{"compound": "SrCa₅Te₆ (strontium calcium telluride)", "space_group": "C2/m", "method": "PBEsol", "ΔH_f [eV per atom]": -1.66}
{"compound": "Ti-W compound TiW₄", "space_group": "I4/m", "method": "LDA", "N(E) within ~0.2 eV of E_F [states/eV per atom]": 0.527}
{"compound": "Ga₂Al₂PAs₃", "space_group": "P3m1", "method": "HSE06", "a-axis lattice constant [Å]": 3.972, "cell parameter along the c axis [Å]": 13.06, "crystallographic density D_x [g/cm^3]": 4.180, "average nearest-neighbor distance [Å]": 2.425, "distance from phosphorus to the closest atom in its first coordination shell [Å]": 2.383, "maximum first-shell P–neighbour separation r_max [Å]": 2.409}
{"compound": "Mo4CrW5Co2", "space_group": "C2/m", "system": "on the lattice of Mo4Mn5CrCo2", "method": "LDA", "N(E) within ~0.4 eV of E_F [states/eV per atom]": 0.890}